* ordered Hf₀.₅Zr₀.₅O₂ (space group Pc, #7), Y atom occupying a Hf lattice site neighboring a N atom occupying an O lattice site, polar orthorhombic phase, Hf and Zr in alternate (001) planes, charge +3, spin 1/2, on the O site with 2 Hf and 1 Zr at a mean 2.11 Å, about C1 symmetry, nucleus: O with 1 N at 1.35 Å, 1 Hf at 2.23 Å, 1 Zr at 2.34 Å and 1 Y at 2.45 Å, 1.35 Å from the atom with the most spin: HSE06 N_p↑ − N_p↓ in the atom's PAW sphere 0.095 electrons
* hexagonal La₂O₃ (space group P-3m1, #164), diffusion of interstitial Pt, path: the lowest for long-range travel within one plane, charge 0: r2SCAN (remark: a rival form or path lies close; not checked against measurements) lowest eigenvalue of the saddle-point elastic dipole tensor relative to the orientation-averaged ground state (positive for lattice expansion) -6.1 eV, middle principal value of the elastic dipole difference between the transition state and the orientational average of the ground state, positive for expansion -1.5 eV, largest eigenvalue of ΔP_ij = P_ij(saddle) − ⟨P_ij(ground state)⟩ averaged over orientations (positive for lattice expansion) 0.9 eV
* reaction Ru(acac)3* → Ru(acac)2* + acac* on Ru(0001) predosed with 3.1 C₂H₅ per nm², 1.59 nm² cell, acac: acetylacetonate: optB88-vdW//rev-vdW-DF2 (remark: the same calculation in rev-vdW-DF2 missed its lab check on clean surfaces' barriers; a lower path may have been missed; any barrier to entering the layer is left out; only an estimate, as no saddle converged) transition-state level on the energy profile, with the gas-phase reactant as zero -1.59 eV
* monoclinic O₂Zr (space group P2₁/c, #14), Ag atom occupying a Zr lattice site, N↑ − N↓ equivalent to 1 μB at q = +2 and 0 μB at q = +1, higher-lying local minimum at q = +1: r²SCAN + one-dimensional multiphonon theory with HSE06 coupling (remark: the same atoms are lower as another defect; one charge would lose its carrier to a band; the host also self-traps holes; from an extrapolated curve; such values missed their lab check badly, and real capture can be far faster) direct nonradiative multiphonon hole capture cross section at T = 300 K, initial charge state +1 4.7e-24 cm²
* amorphous InGaZnO4 (cooled at 3 K/ps), O atom (neighbours Zn at 1.97 Å (which has 4 O), In at 2.10 Å (6 O), In at 2.27 Å (5 O), In at 2.45 Å (6 O)), defect-free, quenched sample 8, 1 eV broadening, energy scale calibrated to ZnO's measured peak: r²SCAN with half a core hole (remark: not checked against measurements; a learned potential made the glass) σ_peak (O K-edge absorption, 1st of 2 peaks) 0.96 Mb, oxygen K-edge photoabsorption cross section at peak 2 of 2 0.99 Mb
* TiO₂(101) (anatase, clean surface), C atom (bonded to 2 O and C) of intact adsorbed CF3COOH, adsorbed at a surface density of 0.86 × 10¹⁴ per cm²: r²SCAN ΔSCF on r²SCAN+rVV10 geometries (remark: not checked against measurements; less sure, as electrons probably drifted into a level that the hole pulls down) C 1s core-level shift with respect to C bound to 2 O and another C in gaseous CF₃COOH -1.32 eV, C 1s final-state shift vs. C with 2 O and one C as nearest neighbors in CF₃COOH vapor -1.93 eV
* fluorinated bixbyite-type Y₂O₃(111) with 3.1 F atoms/nm² in bridge sites, surface Y atom (bonded to 5 O, and to 2 O of the adsorbate; 1.4 Å below the adsorbate-free surface's top heavy atom) beside reacted hexafluoroacetylacetone (enol) (split into C5HF6O2 (on Y) and H (on O)), adsorbed at a surface density of 0.52 × 10¹⁴ per cm²: r²SCAN ΔSCF on r²SCAN+rVV10 geometries (remark: its lab check passed, but had no case like this; its calibration, in a metal, may not carry over; other products may be lower; less sure for a transition metal in a compound) binding energy E_b of the yttrium 3d5/2 level with respect to the vacuum level of the surface without adsorbates (calibrated to one measured line) 161.46 eV
* reaction Ti(C6H6)2(g) + 6 Al(CH3)2Cl(g) + 9/2 H2(g) → Al3Ti(s) + 3 Al(CH3)Cl2(g) + 2 C6H6(g) + 9 CH4(g): CCSD(T) with measured sublimation enthalpies and rev-vdW-DF2's formation energy of the solid reaction enthalpy ΔH at T = 298 K -6.15 eV
* pristine Mo(100) after an uptake of 2.5 Cl atoms nm⁻², recoil ejection of Cl from the surface, individual trajectory of chlorine recoiling perpendicularly outward from the very top of the slab, initial kinetic energy 4.989 eV, 2 Cl–Mo bonds to the surface, 0 K, 0.79 nm² cell: r²SCAN molecular dynamics (remark: the fragment may still share charge with the slab where its flight was stopped) restoring force on the chlorine atom at t = 10.13 fs 2.13 eV/Å, restoring force on the chlorine atom at t = 22.11 fs 2.05 eV/Å, restoring force on the chlorine atom at t = 36.32 fs 1.51 eV/Å, restoring force on the chlorine atom at t = 50.33 fs 1.06 eV/Å, restoring force on the chlorine atom at t = 70.07 fs 0.60 eV/Å
* gaseous YEt2(NH2), name: amidodiethylyttrium: r²SCAN-D4//ωB97X-D3(BJ) (remark: not checked against measurements) VIE 7.29 eV, adiabatic ionization energy (rearranged cation) 6.74 eV, adiabatic electron affinity (rearranged anion) 0.41 eV, VDE (rearranged anion) 0.78 eV
* H-passivated Ge(100)-2×1 surface made up of H–Ge–Ge–H dimers, band of the antisymmetric deformation of CH3 bonded to C (2 modes per cell) at the reacting site after the step Ge-H* + Hf(NEtMe)4 → Ge-NEtMe* + HfH(NEtMe)3, cell area 1.3 nm²: PBEsol (remark: not checked against measurements; the product may have lower forms) absolute IR intensity A per cell (E-field perpendicular to the surface) 4.4 km/mol
* clean InAs (110), reaction GaCH3(g) → GaCH3* (adsorption of a growth species), 1.57 nm² surface cell: RPBE//r²SCAN+rVV10 (remark: not checked against measurements) adsorption energy E_ad (more negative means stronger binding) -1.01 eV
* additional iridium atom in an amorphous Si-rich SiN:H matrix with 13 atomic percent hydrogen, charge state +1, E_F at midgap, averaged over the lowest-energy site of each cell: r2SCAN (remark: not checked against measurements; the glass is a bond-switching model; the glass settled further in some cells) solution energy relative to bulk Ir 0.85 eV, solution energy with a gas-phase Ir atom as reference -6.26 eV
* GaAlAs₂ in the P-4m2 structure with 12.5% Be occupancy of the Al sublattice (1.4×10²¹ cm⁻³), chemically ordered alloy, periodic neutral impurities, r2SCAN lattice of the undoped host, spin-orbit coupling neglected: HSE06 on r²SCAN geometries (remark: not checked against measurements) hole–dopant coupling strength (RMS matrix element × cell volume, Δk = 0.78 Å⁻¹, 0.23 eV from the VBM) 31 eV Å³
* the reaction MoBr4* → MoBr3* + Br* on Si-terminated tetragonal MoSi2(112) precovered with 6.5 CH3 per nm², 1.24 nm² cell: rev-vdW-DF2 (remark: this method missed its lab check on clean surfaces' barriers; the layer has a lower arrangement that the search missed; the surface itself rearranges; the layer rearranges into a higher form than its reference, and a lower one may exist; may include a further rebuilding of the surface) transition-state level on the energy profile, with the gas-phase reactant as zero 0.61 eV
* the gas-phase reaction CoCp(CO)2 + Si(OCH3)(OSiH3)3 → Co(CH3O)(CO)2 + Si(OSiH3)3(cyclo[CHCHCHCHCH]), second reactant: a molecular model of a methoxy group; surface modeled: silica: ωB97X-D3(BJ) newly formed Co–O bond distance in product 1 1.79 Å, MBO of the newly formed Co–O bond in product 1 0.81, net atomic charge of Co in the first product by Hirshfeld partitioning 0.22 e, r(Si–C) for the bond formed in the second product 1.87 Å, BO_Mayer(Si–C) of the new bond in product 2 0.98, q(Si) (Hirshfeld, reaction site, second product) 0.56 e
* amorphous SiOCN network in which 11% of the atoms are hydrogen (simulation cell Si₄₀O₄₀N₁₈C₁₀H₁₄), reaction Si-C + HCl → Si-Cl + H-C of one molecule with one Si-C bond, attack on Si bonded to 2 O and 2 C, cleaving one typical 1.88 Å bond to C that carries 2 H and 2 Si, at 106°, 107° and 120° to that bond: PBE0-D3(BJ) on r²SCAN+rVV10 geometries (remark: the same calculation in r2SCAN+rVV10 missed its lab check on reaction energies; the glass is a bond-switching model) E(product) − E(empty glass) − E(free molecule) -0.11 eV
* intact Al–O bond near the interface of non-crystalline Al₂O₃ on a monolayer of MoS₂, 2.1 Å into the amorphous Al2O3 from interface 1, total charge 0, reaction: Al-O + H2 → Al-H + H-O: r²SCAN+rVV10 (remark: one path at one site in one model; may include a change elsewhere in the stack; not checked against measurements) forward energy barrier 1.76 eV
* wurtzite Al0.75Sc0.25N with O on 6.25% of the anion sites and compensating vacancies on 2.08% of the cation sites, (0001) film at -3% biaxial strain, one quasi-random Al35Sc12N45O3 cell, lowest unconstrained path found for polarization reversal in 48 formula units: HSE06 on r²SCAN+rVV10 geometries computed bandgap (at the transition state) 4.5 eV
* *(CH₃)₃CNH₂ → *(CH₃)₃CNH + *H on the Hf/N-terminated HfN(100) facet: rev-vdW-DF2 (remark: the barrier may be too low, as DFT didn't follow the whole path) length of the breaking N-H bond in the transition state 1.47 Å, modulus of the imaginary harmonic frequency of the transition structure on a rigid slab 999 1/cm, Bader charge on the adsorbate in the transition state (net) -0.22 e, ZPE correction to the forward barrier -0.18 eV
* pristine TiN(100), C atom (in C4H10AlO; bonded to 3 H and Al) of the adsorbed product of the step AlMe2(OiPr) → AlMe(OiPr)* + Me*, adsorbed at a surface density of 0.86 × 10¹⁴ per cm²: r²SCAN ΔSCF on r²SCAN+rVV10 geometries (remark: not checked against measurements; the program warned about the relaxation's electronic state; the product may have lower forms) initial-state part of the C 1s shift (relative to C bonded to 3 H and Al in gaseous AlMe2(OiPr), after adding the adsorbate-free surface's work function) 0.07 eV
* pristine GaN(10-10), Cl atom (in Cl3Si; bonded to Si; one of 2 alike) of reacted SiCl4 (split into Cl3Si (on Ga and N) and Cl (on Ga)), adsorbed at a surface density of 1.01 × 10¹⁴ per cm²: PBEsol ΔSCF on r²SCAN+rVV10 geometries (remark: not checked against measurements; other products may be lower) Cl 2p3/2 core-level shift (CLS) from the line of Cl bound to Si in gas-phase SiCl₄ -1.74 eV
* 4H-SiC (space group P63mc), Si on C's site next to interstitial O, on the hexagonal site of C, net spin 1 μB at charge -1 and 0 μB at charge -2: HSE06 (remark: one charge is never the lowest (negative U); such energies were too low in their lab check) vertical photoionization energy for electron emission from charge state -2 1.53 eV, vertical transition energy for radiative hole capture, initial charge state -2 1.61 eV, vertical absorption energy for exciting a valence band electron to the defect at charge -1 3.09 eV
* PtAl2 (space group Fm-3m), randomly placed Pt atoms on Al sites, 5.8 per 100 lattice sites, or 9% of the Al sites: PBEsol calculated density 9.01 g/cc, volume change relative to the perfect crystal with the same number of lattice sites (uncertainty at least 0.5 percentage points) 0.1 %